Relaxed structures from a DFT study of these cases:
- a regular Si-Si bond with added N near the interface of Si4O5N2 on Si(001)
- a regular Si-Si bond near the interface of Si4O5N2 on Si(001)

They can include metastable forms and reference structures, such as a clean host or a free molecule. Learned potentials proposed many of the starting structures, and made any amorphous part.

A periodic cell (H6N23O54Si154, net moment 1 μB), relaxed in r2SCAN:
237
Lattice="11.5491 0 0 0 11.5491 0 -0.5436 -0.5228 28.8671" pbc="T T T"
O 10.911 7.296 0.165
O 3.303 11.333 0.319
O 0.394 11.36 0.291
Si 10.299 11.433 0.487
Si 2.194 3.567 0.649
Si 9.298 3.854 0.569
O 5.152 6.029 0.591
Si 4.944 11.253 0.629
Si 4.569 7.537 0.652
Si 5.2 3.292 0.827
Si 9.465 7.453 1.001
Si 2.267 7.593 1.006
Si 1.843 11.36 1.111
Si 9.555 1.798 1.804
O 5.543 8.075 1.844
Si 9.543 9.591 1.945
Si 5.469 5.243 2.038
Si 1.781 5.533 2.012
Si 5.481 1.462 2.132
Si 1.829 1.836 2.222
Si 9.368 5.524 2.228
Si 5.523 9.667 2.289
Si 1.809 9.43 2.366
Si 7.578 1.73 3.256
Si 11.345 1.87 3.402
Si 7.382 5.615 3.417
Si 11.394 5.568 3.421
Si 7.609 9.662 3.38
Si 3.637 5.566 3.495
Si 11.328 9.466 3.5
Si 3.687 1.735 3.62
Si 3.673 9.574 3.733
Si 7.486 3.658 4.729
Si 7.487 7.622 4.698
Si 7.573 -0.056 4.808
Si 11.342 7.51 4.8
Si 11.351 11.459 4.771
Si 3.685 3.695 4.906
Si 11.368 3.712 4.851
Si 3.681 7.519 4.862
Si 3.624 -0.09 5.038
Si 9.395 7.544 6.127
Si 1.652 -0.1 6.242
Si 5.641 -0.11 6.202
Si 9.466 -0.094 6.182
Si 1.733 3.693 6.229
Si 5.63 3.681 6.206
Si 9.404 3.711 6.155
Si 1.72 7.544 6.176
Si 5.622 7.565 6.168
Si 5.631 5.638 7.538
Si 9.405 5.641 7.53
Si 1.692 9.488 7.52
Si 5.591 9.495 7.524
Si 9.431 9.491 7.498
Si 1.709 1.792 7.605
Si 5.609 1.774 7.581
Si 9.441 1.804 7.562
Si 1.729 5.64 7.567
Si 3.665 1.763 8.912
Si 7.519 1.769 8.929
Si 3.682 5.646 8.904
Si 7.515 5.644 8.932
Si 11.339 5.646 8.916
Si 3.63 9.513 8.853
Si 7.508 9.503 8.874
Si 11.344 9.499 8.892
Si 11.35 1.792 8.951
Si 3.668 3.69 10.249
Si 3.646 7.616 10.234
Si 7.506 7.606 10.248
Si 3.641 -0.157 10.276
Si 7.496 -0.16 10.291
Si -0.188 -0.149 10.303
Si -0.191 3.711 10.283
Si 7.497 3.695 10.257
Si -0.185 7.603 10.262
Si 9.424 -0.172 11.647
Si 1.755 3.672 11.625
Si 5.579 3.707 11.622
Si 9.411 3.66 11.593
Si 1.742 7.578 11.641
Si 9.431 7.64 11.591
Si 5.567 7.686 11.589
Si 1.748 -0.159 11.687
Si 5.549 -0.141 11.651
Si 5.512 5.726 12.832
Si 9.441 5.651 12.786
Si 1.745 5.606 12.944
Si 9.377 1.746 12.991
Si 5.528 1.779 13.009
Si 1.717 1.775 13.056
Si 1.8 9.472 13.08
Si 5.62 9.543 13.098
Si 9.451 9.499 13.076
Si 7.496 5.814 14.02
Si -0.257 5.452 14.168
Si 3.679 5.706 14.313
Si -0.267 1.62 14.353
Si 7.447 1.736 14.373
Si 3.646 1.837 14.449
Si -0.146 9.386 14.414
Si 3.726 9.489 14.513
Si 7.558 9.648 14.515
Si 7.245 3.89 15.233
Si -0.093 7.311 15.537
Si 11.058 3.564 15.634
Si 7.553 7.568 15.589
Si -0.172 -0.254 15.809
Si 3.745 -0.083 15.819
Si 3.65 3.846 15.751
Si 3.764 7.518 15.868
Si 7.627 0.011 16.065
Si 8.955 3.875 16.715
Si 5.629 4.484 16.815
Si 9.511 7.071 16.773
N 0.557 3.65 16.911
Si 5.804 6.831 16.947
Si 1.765 0.189 17.025
H 1.75 1.682 17.027
Si 1.748 6.931 16.971
Si 5.583 -0.019 17.325
Si 1.93 4.469 17.315
N 9.284 5.41 17.409
Si 9.703 -0.024 17.477
O 8.271 2.745 17.748
O 1.379 7.952 18.215
O 5.37 10.122 18.206
O 6.055 3.971 18.349
N 9.795 7.621 18.413
O 9.495 10.234 18.443
O 10.267 1.136 18.523
N 5.652 1.355 18.462
O 6.302 6.994 18.507
Si 6.895 2.604 18.619
O 2.453 3.894 18.76
Si 9.721 5.988 18.944
Si 1.881 -0.015 19.363
Si 9.417 8.939 19.411
O 11.158 5.445 19.466
N 3.59 -0.09 19.638
O 3.436 8.68 19.583
Si 4.451 9.95 19.561
Si 1.821 8.418 19.697
Si 4.58 1.316 19.858
N 1.111 1.566 19.918
Si 7.161 7.063 19.884
Si 10.929 1.388 20.005
N 7.833 8.659 20.012
O 7.432 2.325 20.112
Si 2.043 3.09 20.117
N 8.501 5.915 20.12
N 1.219 10.034 20.076
N 3.546 2.49 20.711
O 1.363 7.127 20.662
O 7.626 -0.312 20.788
Si 0.461 5.719 20.827
O 10.394 9.075 20.753
O 5.452 9.712 20.807
O 10.672 0.064 20.897
O 10.194 2.557 20.869
H 6.164 6.838 20.931
O 1.339 4.317 21.029
Si 7.057 9.745 21.063
Si 7.116 1.171 21.235
Si -0.081 10.242 21.182
N 5.443 1.114 21.387
Si 9.026 5.651 21.731
N 10.758 5.892 22.031
H 3.038 0.408 22.162
Si 3.962 1.546 22.151
Si 9.31 2.689 22.247
O 8.648 4.16 22.23
O 8.081 1.638 22.441
O 8.102 6.694 22.558
O 7.345 9.276 22.602
O 0.534 10.398 22.688
Si 7.241 7.824 23.318
O 5.65 7.447 23.366
O 10.237 2.466 23.545
O 3.989 2.029 23.704
H 1.268 4.748 23.73
Si 10.965 6.173 23.722
O 10.8 7.756 24.077
Si 1.008 10.901 24.182
H 7.081 4.387 24.331
N 0.866 5.473 24.311
O 3.234 8.102 24.339
O 2.515 -0.065 24.405
O 9.654 5.54 24.461
O 0.063 0.566 24.66
Si 4.715 7.522 24.686
Si 10.493 1.688 24.935
N 7.843 7.755 24.922
Si 3.586 1.029 24.961
N 0.882 9.489 25.135
N 7.114 4.956 25.165
Si 8.39 6.09 25.317
Si 10.908 8.765 25.348
O 4.606 6.033 25.364
O 9.795 9.93 25.429
O 4.913 0.25 25.457
Si 2.204 8.511 25.548
O 9.199 0.939 25.565
N 5.386 8.623 25.827
O 10.98 2.804 25.985
Si 1.355 5.559 25.965
Si 7.068 8.837 26.037
N 7.279 10.559 26.028
O 3.031 1.948 26.169
Si 5.736 5.149 26.161
O 1.818 7.085 26.221
Si 8.904 11.038 26.227
O 2.482 4.476 26.391
Si 5.944 -0.083 26.677
O 10.879 7.927 26.727
O 2.968 9.389 26.659
N 5.1 3.678 26.793
N 8.873 6.158 26.944
Si 3.405 3.298 27.022
N 0.01 5.268 27.01
Si 4.462 9.104 27.177
O 6.496 1.302 27.316
Si -0.394 3.631 27.352
O 6.294 6.04 27.411
Si 10.46 6.52 27.427
O 7.462 8.386 27.555
O 9.234 -0.497 27.82
Si 6.083 2.762 27.928
Si 7.627 6.798 27.945
N 5.113 10.533 27.899
O 0.732 2.839 28.187
O 4.377 7.887 28.221
O 9.905 3.618 28.344
O 7.44 3.459 28.465
H 1.206 7.318 28.518
N 3.194 3.005 28.738

A periodic cell (H6N23O54Si154, charge -1), relaxed in r2SCAN:
237
Lattice="11.5491 0 0 0 11.5491 0 -0.5436 -0.5228 28.8671" pbc="T T T"
O 10.904 7.292 0.163
O 3.299 11.333 0.314
O 0.39 11.36 0.288
Si 10.294 11.431 0.482
Si 2.191 3.565 0.643
Si 9.293 3.85 0.575
O 5.143 6.027 0.591
Si 4.938 11.245 0.632
Si 4.56 7.535 0.654
Si 5.202 3.291 0.83
Si 9.457 7.453 0.999
Si 2.259 7.604 1.005
Si 1.839 11.363 1.109
Si 9.549 1.796 1.803
O 5.531 8.075 1.848
Si 9.536 9.593 1.943
Si 5.462 5.245 2.04
Si 1.772 5.538 1.999
Si 5.476 1.46 2.131
Si 1.823 1.839 2.219
Si 9.357 5.527 2.228
Si 5.513 9.666 2.296
Si 1.804 9.438 2.372
Si 7.571 1.737 3.255
Si 11.339 1.876 3.399
Si 7.373 5.626 3.415
Si 11.388 5.577 3.412
Si 7.602 9.671 3.381
Si 3.624 5.575 3.488
Si 11.32 9.477 3.501
Si 3.681 1.741 3.617
Si 3.666 9.584 3.742
Si 7.478 3.669 4.723
Si 7.48 7.631 4.696
Si 11.342 -0.077 4.774
Si 7.565 -0.044 4.81
Si 11.362 3.724 4.842
Si 11.335 7.517 4.795
Si 3.673 3.706 4.897
Si 3.672 7.525 4.861
Si 3.62 -0.075 5.045
Si 9.399 3.729 6.143
Si 9.39 7.554 6.123
Si 1.644 -0.081 6.246
Si 5.638 -0.087 6.211
Si 9.456 -0.075 6.187
Si 1.724 3.71 6.222
Si 5.617 3.703 6.192
Si 1.711 7.557 6.174
Si 5.616 7.577 6.165
Si 5.623 5.65 7.535
Si 9.399 5.652 7.527
Si 1.683 9.504 7.516
Si 5.589 9.507 7.52
Si 9.424 9.502 7.49
Si 1.699 1.818 7.605
Si 5.6 1.813 7.579
Si 9.433 1.835 7.559
Si 1.72 5.654 7.566
Si 3.626 9.532 8.842
Si 3.656 1.801 8.911
Si 7.51 1.83 8.925
Si 7.509 5.649 8.928
Si 3.674 5.667 8.901
Si 11.331 5.665 8.916
Si 7.506 9.51 8.87
Si 11.334 9.521 8.886
Si 11.34 1.827 8.951
Si 7.489 -0.116 10.236
Si 3.631 7.638 10.225
Si 7.497 7.601 10.241
Si 3.637 -0.13 10.252
Si 11.349 -0.12 10.289
Si 3.662 3.724 10.263
Si 7.499 3.736 10.305
Si 11.35 3.741 10.299
Si 11.349 7.625 10.256
Si 5.564 -0.115 11.598
Si 9.391 -0.102 11.603
Si 1.748 3.718 11.64
Si 9.428 3.713 11.648
Si 1.726 7.611 11.635
Si 9.419 7.639 11.586
Si 5.554 7.678 11.574
Si 1.746 -0.121 11.657
Si 5.56 3.739 11.658
Si 9.491 5.701 12.878
Si 5.468 5.76 12.888
Si 1.732 1.798 13.036
Si 5.544 1.766 12.997
Si 9.401 1.771 13.014
Si 1.719 5.656 12.965
Si 5.635 9.568 13.021
Si 9.369 9.555 12.978
Si 1.777 9.52 13.053
Si 7.486 5.844 14.025
Si -0.196 5.531 14.315
Si -0.258 9.515 14.281
Si -0.223 1.723 14.367
Si 3.664 1.835 14.417
Si 7.452 1.774 14.373
Si 3.603 5.758 14.378
Si 3.768 9.539 14.424
Si 7.53 9.662 14.488
Si 7.228 3.929 15.244
Si -0.142 7.55 15.52
Si 7.517 7.591 15.595
Si 3.653 3.824 15.712
Si -0.187 -0.204 15.768
Si 3.684 -0.087 15.81
Si 11.078 3.582 15.758
Si 3.731 7.636 15.861
Si 7.594 0.021 16.044
Si 8.956 3.891 16.672
Si 5.597 4.486 16.794
Si 9.49 7.116 16.775
Si 1.666 8.329 16.84
Si 5.759 6.843 16.947
Si 1.742 10.798 16.985
N 0.477 3.629 17.097
Si 5.543 -0.031 17.311
H 2.371 1.754 17.285
Si 2.043 3.236 17.286
Si 9.682 -0.035 17.448
N 9.291 5.442 17.377
O 8.252 2.76 17.721
O 5.365 10.093 18.187
O 6.021 3.957 18.332
N 9.813 7.619 18.42
O 1.355 7.785 18.361
O 9.509 10.214 18.419
O 10.221 1.113 18.514
N 5.639 1.335 18.463
O 6.292 6.979 18.502
Si 6.883 2.601 18.591
O 2.546 3.694 18.785
Si 9.748 5.977 18.92
Si 1.877 -0.124 19.318
Si 9.424 8.931 19.407
O 11.158 5.433 19.487
Si 4.455 9.911 19.548
N 3.586 -0.136 19.614
O 3.447 8.634 19.607
Si 1.839 8.337 19.797
Si 4.573 1.27 19.864
N 1.118 1.463 19.852
Si 7.173 7.038 19.863
Si 10.932 1.34 19.967
N 7.837 8.637 19.994
O 7.437 2.305 20.083
N 8.515 5.897 20.1
Si 2.056 2.985 20.152
N 1.246 9.963 20.162
O 7.654 -0.346 20.761
N 3.529 2.383 20.795
Si 0.475 5.654 20.832
O 1.4 7.055 20.773
O 10.377 9.057 20.769
O 5.463 9.692 20.794
O 10.669 0.028 20.877
O 10.239 2.521 20.858
H 6.188 6.815 20.924
O 1.338 4.234 21.019
Si 7.066 9.72 21.043
Si 7.144 1.14 21.196
Si -0.088 10.214 21.203
N 5.478 1.06 21.377
Si 9.036 5.617 21.706
N 10.764 5.84 22.039
H 3.165 0.234 22.222
Si 4.005 1.433 22.181
Si 9.336 2.657 22.22
O 8.661 4.122 22.206
O 8.112 1.6 22.406
O 8.11 6.649 22.561
O 7.353 9.243 22.585
O 0.48 10.404 22.729
Si 7.248 7.792 23.3
O 5.652 7.425 23.364
O 10.246 2.438 23.537
O 4.004 1.97 23.719
H 1.319 4.777 23.721
Si 10.964 6.143 23.718
O 10.795 7.73 24.072
Si 0.987 10.889 24.21
H 7.078 4.372 24.326
N 0.867 5.454 24.322
O 3.231 8.084 24.343
O 2.496 -0.087 24.439
O 9.662 5.513 24.477
O 0.062 0.559 24.718
Si 4.716 7.506 24.682
Si 10.479 1.679 24.939
N 7.844 7.733 24.913
Si 3.58 0.996 24.981
N 0.875 9.466 25.148
N 7.114 4.936 25.164
Si 8.391 6.07 25.315
Si 10.9 8.74 25.34
O 4.606 6.016 25.362
O 9.791 9.912 25.422
O 4.902 0.212 25.478
O 9.179 0.924 25.553
Si 2.203 8.495 25.553
N 5.386 8.605 25.823
O 10.937 2.803 25.994
Si 1.355 5.546 25.971
Si 7.069 8.818 26.025
N 7.277 10.541 26.027
O 3.033 1.931 26.181
Si 5.736 5.133 26.157
O 1.824 7.071 26.234
Si 8.901 11.021 26.219
O 2.484 4.463 26.394
Si 5.945 -0.105 26.687
O 10.869 7.909 26.722
O 2.972 9.377 26.659
N 5.101 3.663 26.791
N 8.867 6.138 26.945
Si 3.406 3.285 27.025
N 0.011 5.259 27.016
Si 4.465 9.088 27.176
O 6.491 1.284 27.321
Si -0.399 3.623 27.357
O 6.291 6.025 27.409
Si 10.454 6.505 27.427
O 7.463 8.37 27.544
O 9.235 -0.504 27.812
Si 6.085 2.75 27.928
Si 7.623 6.784 27.942
N 5.118 10.512 27.908
O 0.739 2.826 28.173
O 4.379 7.872 28.218
O 7.45 3.444 28.448
O 9.92 3.624 28.375
H 1.197 7.342 28.519
N 3.195 3.002 28.741

A periodic cell (H6N23O54Si154, charge +1), relaxed in r2SCAN:
237
Lattice="11.5491 0 0 0 11.5491 0 -0.5436 -0.5228 28.8671" pbc="T T T"
O 10.91 7.304 0.169
O 0.397 11.342 0.29
O 3.309 11.319 0.319
Si 10.303 11.417 0.485
Si 2.199 3.549 0.636
Si 9.295 3.848 0.584
O 5.158 6.017 0.585
Si 4.576 7.526 0.646
Si 4.95 11.248 0.622
Si 5.208 3.281 0.82
Si 9.463 7.446 1.005
Si 2.275 7.577 1.004
Si 1.848 11.341 1.109
Si 9.562 1.783 1.805
O 5.559 8.064 1.831
Si 5.474 5.231 2.031
Si 1.788 5.514 2.005
Si 9.549 9.579 1.95
Si 5.492 1.452 2.127
Si 1.838 1.818 2.217
Si 9.365 5.517 2.237
Si 5.537 9.655 2.279
Si 1.821 9.411 2.365
Si 7.587 1.71 3.257
Si 11.357 1.847 3.4
Si 11.402 5.546 3.414
Si 7.382 5.6 3.422
Si 7.617 9.645 3.382
Si 3.644 5.548 3.489
Si 11.34 9.442 3.496
Si 3.699 1.714 3.616
Si 3.69 9.553 3.727
Si 7.498 3.638 4.727
Si 7.498 7.604 4.7
Si 7.587 -0.077 4.812
Si 11.38 3.691 4.847
Si 11.359 7.485 4.795
Si 11.37 11.431 4.765
Si 3.7 3.676 4.9
Si 3.699 7.498 4.857
Si 3.647 11.435 5.038
Si 9.414 7.513 6.12
Si 1.749 3.669 6.222
Si 5.643 3.66 6.202
Si 9.418 3.684 6.152
Si 1.738 7.517 6.169
Si 5.639 7.542 6.172
Si 1.673 11.416 6.237
Si 5.662 11.412 6.213
Si 9.488 11.421 6.175
Si 9.466 1.768 7.55
Si 5.653 5.613 7.54
Si 9.426 5.614 7.528
Si 1.718 9.455 7.518
Si 5.622 9.462 7.54
Si 9.457 9.455 7.492
Si 1.73 1.763 7.591
Si 5.628 1.756 7.579
Si 1.75 5.614 7.563
Si 3.68 1.735 8.904
Si 7.548 1.735 8.914
Si 11.376 1.759 8.939
Si 3.703 5.618 8.903
Si 7.541 5.612 8.936
Si 11.362 5.617 8.912
Si 3.654 9.474 8.858
Si 7.552 9.455 8.886
Si 11.369 9.462 8.887
Si 3.694 3.659 10.241
Si 7.554 3.654 10.245
Si 3.669 7.578 10.247
Si -0.164 -0.183 10.289
Si -0.157 3.677 10.272
Si -0.16 7.569 10.265
Si 7.544 7.559 10.278
Si 3.662 11.361 10.265
Si 7.519 11.358 10.277
Si 9.447 -0.165 11.627
Si 1.781 3.649 11.62
Si 5.629 3.627 11.576
Si 9.465 3.637 11.602
Si 5.59 7.627 11.605
Si 9.482 7.588 11.628
Si 5.571 11.329 11.634
Si 1.77 -0.199 11.672
Si 1.758 7.546 11.654
Si 5.595 5.624 12.785
Si 9.544 5.594 12.856
Si 1.766 1.738 13.029
Si 5.604 1.7 12.964
Si 9.437 1.735 13.01
Si 1.807 5.572 12.964
Si 9.414 9.511 13.034
Si 1.815 9.445 13.087
Si 5.584 9.485 13.123
Si 7.552 5.742 14.009
Si -0.135 5.452 14.289
Si 3.776 5.594 14.253
Si -0.186 9.496 14.343
Si -0.187 1.693 14.376
Si 3.72 1.735 14.371
Si 7.496 1.706 14.363
Si 7.54 9.631 14.502
Si 3.692 9.362 14.587
Si 7.348 3.84 15.267
Si 11.207 7.45 15.456
Si 7.498 7.534 15.522
Si 3.748 3.703 15.687
Si -0.202 -0.202 15.821
Si 3.736 -0.133 15.821
Si 11.234 3.568 15.795
Si 3.835 7.288 15.898
Si 7.613 -0.01 16.055
Si 9.053 3.861 16.76
Si 5.682 4.436 16.82
Si 9.357 7.1 16.781
Si 1.778 3.469 16.942
Si 5.857 6.778 16.941
H 1.738 1.748 16.982
N 2.669 6.731 16.995
Si 1.744 0.123 17.056
Si 1.255 7.477 17.052
Si 5.577 -0.019 17.323
N 9.278 5.433 17.411
Si 9.662 -0.003 17.491
O 8.322 2.75 17.786
O 5.35 10.137 18.219
O 0.925 8.368 18.343
N 5.656 1.368 18.439
O 6.084 3.962 18.371
N 9.667 7.663 18.402
O 10.27 1.152 18.531
O 1.996 3.673 18.533
O 6.345 6.981 18.492
O 9.435 10.278 18.475
Si 6.925 2.596 18.625
Si 9.682 6.035 18.946
O 11.156 5.545 19.418
Si 9.345 8.976 19.434
Si 1.841 0.046 19.463
O 3.306 8.767 19.484
Si 4.393 9.982 19.544
N 3.56 -0.037 19.612
Si 4.555 1.369 19.814
Si 1.711 8.559 19.768
Si 7.142 7.062 19.903
N 1.029 1.564 19.99
Si 10.842 1.396 20.052
O 7.437 2.302 20.118
Si 1.938 3.09 20.069
N 8.491 5.922 20.137
N 7.775 8.677 20.052
N 1.199 10.163 20.242
N 3.493 2.57 20.599
O 1.335 7.197 20.64
O 10.37 9.101 20.744
O 7.524 -0.306 20.833
Si 0.442 5.781 20.799
O 5.358 9.701 20.808
O 10.529 0.091 20.942
O 10.14 2.596 20.886
O 1.35 4.388 20.93
H 6.122 6.815 20.923
Si 6.965 9.746 21.097
Si 7.06 1.192 21.262
Si -0.179 10.304 21.262
N 5.377 1.2 21.361
Si 9.018 5.668 21.75
N 10.759 5.903 22.022
H 2.909 0.555 22.092
Si 3.891 1.644 22.102
Si 9.262 2.707 22.282
O 8.623 4.186 22.264
O 8.019 1.668 22.468
O 8.098 6.737 22.541
O 7.26 9.288 22.631
O 0.389 10.462 22.771
Si 7.212 7.825 23.335
O 5.632 7.413 23.373
O 10.212 2.444 23.552
O 3.955 2.068 23.669
Si 10.972 6.184 23.724
H 1.222 4.7 23.767
O 10.822 7.768 24.073
Si 0.978 10.941 24.237
H 7.075 4.392 24.329
N 0.866 5.473 24.313
O 3.223 8.104 24.338
O 2.504 -0.041 24.363
O 9.645 5.56 24.44
Si 4.698 7.512 24.694
O 0.079 0.62 24.761
Si 3.577 1.05 24.932
N 7.837 7.757 24.925
Si 10.463 1.708 24.973
N 7.11 4.963 25.162
N 0.878 9.51 25.155
Si 8.386 6.094 25.321
O 4.906 0.27 25.424
O 4.592 6.027 25.377
Si 10.904 8.777 25.351
O 9.789 9.94 25.414
O 9.171 0.942 25.577
Si 2.199 8.522 25.55
N 5.378 8.618 25.823
O 10.905 2.857 25.999
Si 1.354 5.566 25.974
Si 7.057 8.835 26.042
N 7.267 10.556 26.02
O 3.023 1.962 26.143
Si 5.733 5.149 26.164
O 1.805 7.097 26.215
Si 8.891 11.033 26.23
O 2.482 4.484 26.398
Si 5.929 -0.079 26.655
O 10.866 7.938 26.726
O 2.967 9.397 26.657
N 5.102 3.675 26.789
N 8.874 6.158 26.944
Si 3.406 3.299 27.017
N 0.014 5.283 27.022
Si 4.457 9.103 27.176
O 6.49 1.3 27.295
Si -0.4 3.652 27.375
O 6.295 6.037 27.413
Si 10.459 6.53 27.432
O 7.456 8.384 27.557
O 9.232 11.031 27.819
Si 6.091 2.757 27.92
Si 7.627 6.796 27.948
N 5.107 10.537 27.884
O 0.74 2.833 28.166
O 4.372 7.885 28.216
O 7.461 3.439 28.446
O 9.933 3.654 28.406
H 1.213 7.306 28.518
N 3.2 2.988 28.73

A periodic cell (H6N23O54Si154, charge +1), relaxed in r2SCAN:
237
Lattice="11.5491 0 0 0 11.5491 0 -0.5436 -0.5228 28.8671" pbc="T T T"
O 10.915 7.279 0.157
O 3.309 11.336 0.323
O 0.403 11.364 0.303
Si 10.309 11.415 0.507
Si 9.301 3.835 0.55
O 5.155 6.028 0.594
Si 4.95 11.254 0.625
Si 2.197 3.569 0.678
Si 4.577 7.539 0.655
Si 5.192 3.285 0.832
Si 9.473 7.447 0.999
Si 2.276 7.597 1.009
Si 1.853 11.364 1.121
Si 9.566 1.794 1.807
O 5.552 8.076 1.848
Si 5.478 5.242 2.038
Si 1.798 5.543 2.029
Si 9.561 9.58 1.958
Si 5.489 1.459 2.138
Si 1.846 1.835 2.244
Si 9.393 5.513 2.215
Si 5.538 9.669 2.286
Si 1.824 9.432 2.374
Si 7.589 1.734 3.258
Si 11.357 1.877 3.408
Si 7.402 5.615 3.406
Si 11.408 5.578 3.427
Si 7.623 9.665 3.383
Si 3.656 5.577 3.506
Si 11.346 9.469 3.51
Si 3.706 1.736 3.636
Si 3.692 9.581 3.738
Si 7.502 3.666 4.728
Si 7.505 7.625 4.696
Si 7.589 -0.051 4.811
Si 11.371 -0.082 4.773
Si 11.358 7.518 4.813
Si 3.704 3.704 4.913
Si 11.384 3.723 4.855
Si 3.701 7.53 4.872
Si 3.646 -0.088 5.053
Si 9.409 7.564 6.135
Si 1.67 -0.09 6.249
Si 5.665 -0.104 6.215
Si 9.488 -0.077 6.179
Si 1.751 3.708 6.232
Si 5.65 3.695 6.21
Si 9.42 3.73 6.154
Si 1.738 7.558 6.185
Si 5.646 7.577 6.176
Si 5.654 5.651 7.545
Si 9.422 5.66 7.533
Si 1.709 9.502 7.533
Si 5.621 9.503 7.545
Si 9.451 9.52 7.502
Si 1.73 1.807 7.606
Si 5.633 1.789 7.584
Si 9.466 1.823 7.555
Si 1.748 5.654 7.575
Si 3.687 1.784 8.912
Si 7.55 1.793 8.922
Si 3.704 5.665 8.908
Si 7.538 5.668 8.941
Si 11.355 5.667 8.92
Si 3.65 9.53 8.865
Si 7.544 9.541 8.895
Si 11.359 9.524 8.904
Si 11.371 1.816 8.95
Si 3.67 7.631 10.245
Si -0.176 -0.116 10.31
Si 3.658 -0.13 10.28
Si 7.509 -0.108 10.312
Si -0.173 3.733 10.286
Si 3.693 3.71 10.251
Si 7.533 3.711 10.256
Si -0.169 7.623 10.268
Si 7.559 7.636 10.253
Si 1.776 3.704 11.622
Si 5.614 3.734 11.609
Si 9.438 3.666 11.608
Si 1.753 7.602 11.646
Si 9.472 7.628 11.63
Si 5.615 7.76 11.565
Si 1.764 -0.122 11.687
Si 5.55 -0.06 11.673
Si 9.442 -0.143 11.665
Si 9.507 5.625 12.844
Si 5.641 5.78 12.753
Si 9.373 1.768 13.029
Si 1.79 5.627 12.957
Si 1.72 1.815 13.063
Si 5.495 1.865 13.069
Si 1.813 9.509 13.069
Si 9.463 9.516 13.075
Si 5.649 9.615 13.089
Si 7.551 5.815 14.052
Si 3.817 5.883 14.168
Si -0.185 5.438 14.25
Si -0.248 1.624 14.378
Si 7.434 1.751 14.408
Si -0.133 9.398 14.398
Si 3.574 2.035 14.528
Si 3.742 9.63 14.479
Si 7.578 9.666 14.519
Si 7.226 3.9 15.277
Si -0.069 7.342 15.548
Si 7.609 7.59 15.598
Si 11.028 3.51 15.72
Si -0.209 -0.269 15.823
Si 3.716 0.051 15.828
Si 3.612 4.232 15.783
Si 3.901 7.652 15.776
Si 7.604 0.004 16.087
N 2.242 5.096 16.658
Si 1.918 6.875 16.725
Si 8.924 3.855 16.764
Si 9.547 7.063 16.795
Si 5.631 4.533 16.871
Si 5.861 6.873 16.949
Si 1.714 0.185 17.041
H 1.623 1.72 17.006
Si 1.245 3.865 17.225
Si 5.552 -0.02 17.331
N 9.301 5.396 17.413
Si 9.662 -0.082 17.509
O 8.233 2.743 17.807
O 1.557 7.519 18.196
O 5.332 10.104 18.181
O 6.013 3.974 18.397
N 9.832 7.577 18.44
N 5.6 1.342 18.479
O 6.294 7.022 18.524
O 9.508 10.165 18.467
O 10.222 1.067 18.576
Si 6.842 2.597 18.663
O 1.768 3.462 18.669
Si 9.707 5.95 18.964
Si 1.827 -0.16 19.388
Si 9.421 8.873 19.446
O 11.129 5.329 19.464
O 3.441 8.589 19.547
Si 4.432 9.878 19.545
N 3.539 -0.182 19.642
Si 1.846 8.217 19.638
Si 4.504 1.251 19.849
Si 7.147 7.045 19.908
N 7.83 8.636 20.028
N 1.17 9.84 19.978
Si 10.819 1.186 20.104
N 1.004 1.313 20.075
N 8.479 5.884 20.125
O 7.365 2.312 20.156
Si 1.838 2.865 20.193
N 3.434 2.431 20.645
O 1.358 6.989 20.666
O 7.557 -0.319 20.799
Si 0.423 5.609 20.842
O 10.401 8.89 20.79
O 5.436 9.656 20.787
O 10.556 -0.174 20.919
O 10.121 2.38 20.948
H 6.141 6.807 20.941
O 1.265 4.176 21.053
Si 7.036 9.719 21.072
Si -0.074 10.064 21.178
Si 7.033 1.151 21.268
N 5.354 1.097 21.382
Si 8.994 5.608 21.743
N 10.728 5.824 22.033
Si 3.876 1.528 22.142
H 2.937 0.407 22.152
O 8.602 4.113 22.212
Si 9.225 2.63 22.304
O 7.969 1.61 22.5
O 8.08 6.67 22.551
O 7.324 9.252 22.606
O 0.631 10.303 22.628
Si 7.223 7.798 23.326
O 5.634 7.421 23.367
O 10.151 2.458 23.6
O 3.927 2.019 23.687
Si 10.945 6.139 23.723
H 1.189 4.655 23.767
O 10.787 7.728 24.056
Si 1.02 10.849 24.144
H 7.059 4.358 24.346
N 0.85 5.442 24.305
O 3.222 8.084 24.337
O 2.512 -0.097 24.41
O 0.034 0.513 24.534
O 9.626 5.515 24.453
Si 4.702 7.506 24.691
Si 10.508 1.641 24.946
N 7.83 7.734 24.924
Si 3.572 1.012 24.963
N 0.869 9.458 25.119
N 7.094 4.938 25.172
Si 8.37 6.067 25.326
Si 10.896 8.732 25.337
O 4.921 0.258 25.436
O 4.591 6.022 25.376
O 9.784 9.896 25.431
Si 2.192 8.483 25.547
O 9.236 0.908 25.624
N 5.374 8.617 25.821
O -0.465 2.732 25.976
Si 1.341 5.529 25.963
Si 7.056 8.825 26.037
N 7.277 10.547 26.027
O 3.023 1.922 26.178
Si 5.72 5.137 26.172
O 1.806 7.055 26.211
Si 8.906 11 26.252
O 2.466 4.444 26.385
Si 5.942 -0.085 26.667
O 10.877 7.884 26.706
O 2.95 9.364 26.66
N 5.087 3.664 26.798
N 8.86 6.138 26.948
Si 3.395 3.278 27.029
N -0.004 5.23 27.004
Si 4.45 9.1 27.174
O 6.498 1.297 27.312
Si -0.388 3.586 27.343
O 6.285 6.03 27.416
Si 10.452 6.487 27.422
O 7.454 8.373 27.553
O 9.228 10.989 27.843
Si 6.072 2.75 27.934
N 5.1 10.536 27.885
Si 7.619 6.787 27.951
O 0.708 2.828 28.242
O 4.385 7.89 28.225
O 9.853 3.546 28.256
O 7.409 3.461 28.501
H 1.208 7.316 28.522
N 3.184 2.999 28.746
